Relaxed structures from a DFT study of the gas-phase protolysis Nb((CH3)3CN)(N(CH3)2)3 + CH3OH → Nb((CH3)3CN)(N(CH3)2)2(CH3O) + HN(CH3)2

They can include metastable forms and fragments. Learned potentials proposed many of the starting structures.

A free molecule (9 C, 24 H, 3 N, 1 Nb and 1 O atoms, singlet), relaxed in ωB97X-D3(BJ):
38
pbc="F F F"
Nb 0.112 0.286 0.777
C 0.57 -2.824 -1.466
H 0.579 -3.526 -2.316
H 1.601 -2.706 -1.098
H -0.038 -3.262 -0.658
C -0.005 -1.462 -1.882
C 0.858 -0.841 -2.99
H 0.455 0.14 -3.285
H 1.891 -0.699 -2.635
H 0.881 -1.491 -3.88
C -1.451 -1.627 -2.372
H -1.495 -2.296 -3.246
H -2.079 -2.054 -1.574
H -1.872 -0.651 -2.658
N 0.001 -0.582 -0.737
C 1.57 2.695 1.577
H 1.136 3.71 1.487
H 1.172 2.246 2.504
H 2.662 2.803 1.722
N 1.265 1.866 0.425
C 1.819 2.387 -0.806
H 1.421 3.395 -1.036
H 1.571 1.721 -1.642
H 2.922 2.475 -0.746
C -2.983 0.714 0.503
H -2.81 0.191 -0.446
H -3.747 0.153 1.076
H -3.408 1.712 0.276
N -1.744 0.822 1.243
C -1.904 1.493 2.52
H -0.951 1.518 3.076
H -2.633 0.966 3.166
H -2.248 2.539 2.401
C 1.393 -2.005 2.552
H 2.432 -1.889 2.911
H 0.798 -2.459 3.364
H 1.398 -2.702 1.695
O 0.86 -0.759 2.196

The products' complex (11 C, 31 H, 4 N, 1 Nb and 1 O atoms, singlet), relaxed in ωB97X-D3(BJ):
48
pbc="F F F"
Nb 0.122 0.312 0.467
C -0.649 -1.263 -3.25
H -1.514 -1.727 -2.751
H -0.403 -1.862 -4.142
H -0.946 -0.255 -3.576
C 0.551 -1.177 -2.294
C 1.743 -0.533 -3.018
H 1.467 0.457 -3.41
H 2.589 -0.408 -2.325
H 2.069 -1.159 -3.865
C 0.946 -2.58 -1.806
H 0.104 -3.064 -1.287
H 1.242 -3.227 -2.649
H 1.792 -2.512 -1.104
N 0.192 -0.364 -1.154
C -1.415 -1.512 2.71
H -2.155 -0.703 2.804
H -1.86 -2.441 3.11
H -0.519 -1.252 3.287
N -1.049 -1.644 1.294
C -2.2 -2.039 0.479
H -2.946 -1.234 0.518
H -1.888 -2.161 -0.565
H -2.663 -2.975 0.841
C -1.863 1.977 1.897
H -2.828 1.749 2.395
H -1.844 3.067 1.694
H -1.067 1.769 2.635
N -1.672 1.192 0.697
C -2.698 1.422 -0.294
H -2.509 0.805 -1.184
H -2.729 2.483 -0.616
H -3.709 1.174 0.095
C 1.794 2.579 -0.894
H 2.895 2.711 -0.867
H 1.538 1.991 -1.783
H 1.35 3.589 -1.012
N 1.307 1.921 0.298
C 1.606 2.689 1.491
H 2.694 2.873 1.597
H 1.281 2.154 2.398
H 1.105 3.678 1.484
C 2.652 -0.428 2.091
H 3.141 0.32 1.439
H 3.112 -1.413 1.881
H 2.883 -0.17 3.142
O 1.266 -0.471 1.887
H -0.314 -2.34 1.217

The reactants' complex (11 C, 31 H, 4 N, 1 Nb and 1 O atoms, singlet), relaxed in ωB97X-D3(BJ):
48
pbc="F F F"
Nb -0.367 0.553 0.292
C -1.286 -2.054 -2.539
H -2.223 -1.476 -2.558
H -1.224 -2.648 -3.465
H -1.327 -2.744 -1.683
C -0.08 -1.112 -2.409
C 1.223 -1.923 -2.359
H 1.211 -2.615 -1.503
H 2.088 -1.253 -2.245
H 1.355 -2.511 -3.282
C -0.047 -0.126 -3.586
H -0.969 0.476 -3.607
H 0.807 0.562 -3.487
H 0.044 -0.661 -4.545
N -0.205 -0.362 -1.182
C -2.956 1.758 -0.958
H -3.973 1.703 -0.522
H -2.823 0.893 -1.621
H -2.91 2.677 -1.575
N -1.94 1.759 0.074
C -2.065 2.888 0.977
H -3.025 2.87 1.528
H -1.256 2.891 1.727
H -2.003 3.853 0.437
C -0.8 -2.234 1.655
H -1.861 -2.549 1.653
H -0.338 -2.578 0.72
H -0.299 -2.749 2.498
N -0.673 -0.79 1.771
C -1.26 -0.288 3.005
H -0.724 -0.664 3.897
H -2.324 -0.577 3.098
H -1.221 0.814 3.044
C 2.467 1.716 -0.328
H 3.376 1.244 0.094
H 2.258 1.255 -1.303
H 2.697 2.787 -0.495
N 1.33 1.553 0.554
C 1.561 2.126 1.87
H 1.708 3.222 1.82
H 2.439 1.67 2.36
H 0.702 1.942 2.539
C 2.743 -1.702 1.417
H 2.552 -1.115 0.5
H 3.832 -1.763 1.567
H 2.363 -2.73 1.254
O 2.175 -1.098 2.562
H 1.249 -0.89 2.339
